DFT results

Compound	Space group	Method	Remark	Result	expt.
Sc10Sn3As3	P-62m	r2SCAN	-	Néel transition temperature 43 K; bandwidth of the spin-wave dispersion 233 meV	-
FeVO4-IV	-	r2SCAN	-	Néel transition temperature 130 K; mean-field critical temperature 161 K; asymptotic Curie temperature -173 K; bandwidth of the spin-wave dispersion 23 meV; maximum spin wave speed c_max 12 km/s; lowest magnon propagation speed 5.4 km/s	FeVO4 (P-1): Néel temperature 22 K (Mössbauer)
Cr2 Ru1 Se4	No. 2	r2SCAN	-	Néel transition temperature 311 K; lowest magnon propagation speed 30 km/s	-
Cr1 Li4 O6 Os1	No. 5	r2SCAN	-	Néel transition temperature 134 K; mean-field critical temperature 264 K; asymptotic Curie temperature -268 K; bandwidth of the spin-wave dispersion 49 meV; maximum spin wave speed c_max 16 km/s	-
Cl2 Cu2 Fe1 O1	No. 36	r2SCAN	-	Néel transition temperature 34 K	-
Cl8 Cu2 K1 Ti1	No. 2	r²SCAN+U+rVV10	-	Néel transition temperature 11 K	-
FeNb2Se4	C2/m	r2SCAN	With all its spins parallel, the crystal lies 68 meV per spin above this order in r2SCAN, which is far more than in the model. So its spins don't follow the model, and none of these values can be relied on	Néel transition temperature 81 K; mean-field critical temperature 108 K; asymptotic Curie temperature -93 K; bandwidth of the spin-wave dispersion 25 meV	-
Co1 In1 Se3 Zr1	No. 63	r2SCAN	-	Néel transition temperature 48 K; mean-field critical temperature 128 K; asymptotic Curie temperature -86 K; bandwidth of the spin-wave dispersion 43 meV	-
Cr1 Ga1 O6 Ru1	No. 102	r2SCAN	-	Néel transition temperature 198 K; bandwidth of the spin-wave dispersion 83 meV; lowest magnon propagation speed 8.9 km/s	-
Fe1 Te1 Y3	No. 11	r2SCAN	With all its spins parallel, the crystal lies 28 meV per spin above this order in r2SCAN+rVV10, which is far more than in the model. So its spins don't follow the model, and none of these values can be relied on	Néel transition temperature 361 K; mean-field critical temperature 696 K; asymptotic Curie temperature 588 K; bandwidth of the spin-wave dispersion 518 meV; maximum spin wave speed c_max 30 km/s	-
Ga1 I4 V1	No. 10	r2SCAN	-	Néel transition temperature 183 K	-
ZrTi2Pd3	P4/mmm	r2SCAN	-	Néel transition temperature 112 K; mean-field critical temperature 294 K	-